First-principles data

- Rh(211) slab with adsorbed atomic B: rev-vdW-DF2 d_min(B–Rh), adsorbate B to surface Rh 2.03 Å